Simulation summary

r2SCAN meta-GGA predicts that Li5Pt2H10 (space group P4/m) has a density ρ of 4.43 g cm⁻³, a cohesive energy per atom of 2.84 eV/atom and a DOS at EF of 0.125 per eV per atom.

r2SCAN meta-GGA predicts that MoNRe (space group P6̄m2) has an E_form of -0.27 eV/atom.

r2SCAN meta-GGA gives LuNa₂S₄Y (space group R3̄m) an E_form of -2.12 eV/atom.

r2SCAN meta-GGA predicts that Cu₃FeMnS₄ (space group F4̄3m) has a mean atomic volume of 17.1 A^3/atom.